First-principles data

HSE06 hybrid DFT gives a vanadium atom occupying a Nb lattice site in K3NbO9Ta2 (Cmmm) (1 in 4) a calculated largest energy gap near the Fermi level of 2.685 eV and a calculated highest occupied to lowest unoccupied eigenvalue gap of 2.685 eV.

DFT (PBEsol) predicts that Ru substituting for Sn in L12 Pd3Sn (Pm-3m) (1 in 8) has a substitutional energy of 3.54 eV.

r2SCAN meta-GGA predicts that AsSc2(001) (P4/nmm) (14.8 Å film) has a vacuum work function of 2.51 eV.

HSE06 hybrid DFT gives a Bi atom occupying a Ge lattice site (Bi_Ge) in spinel GeMg2O4 (1 in 8) a calculated largest energy gap near the Fermi level of 1.919 eV, a calculated highest occupied to lowest unoccupied eigenvalue gap of 1.415 eV, a net spin magnetisation per cell of 1 μB and a largest atomic spin magnetic moment of 0.174 μB. Measurements on GeMg2O4 (spinel, Fd-3m) find an optical gap of 5.1 eV (film, spectroscopic ellipsometry).